Simulation summary

We ran HSE06 on Cu2NaKTeSe (space group No. 164) (+1.8% shear strain between [11-20] and [1-100]) and found that its calculated smallest direct gap is 0.796 eV.
When Pd6FeMn2 (space group No. 69) (+1.5% shear strain between [100] and [010]) is calculated with PBEsol (remark: not the ground state), the density of states within about 0.2 eV of the Fermi level is 0.858 states/eV per atom, the spin polarisation near the Fermi level is -30.93 %, the largest spin moment on one atom is 3.665 μB, the energy relative to the unstrained cell is 0.943 meV/atom and the shear stress is 1.412 GPa.
When CaSiS3 (space group Pm-3m) is calculated with PBEsol, the formation energy is -0.86 eV per atom.
We ran HSE06+BSE on GeHfO3 (space group No. 221) (at 12 GPa) and found that its refractive index at 589 nm with excitons is 2.953.
When Ti2Sn2CaSr2BaO12 (space group No. 160) is calculated with r²SCAN, the calculated band gap is 2.97 eV.
We ran r²SCAN on AgRuF6 (space group No. 148) (+1.2% uniaxial strain along [0001]) and found that its largest spin moment on one atom is 2.104 μB.
We ran r²SCAN on Ga2Sr3As4 (space group No. 15) (+1.6% biaxial strain in the (100) plane, other dimensions held) and found that its calculated smallest direct gap is 1.186 eV.
When CaClI (space group No. 12) is calculated with rev-vdW-DF2, the bulk modulus is 15 GPa.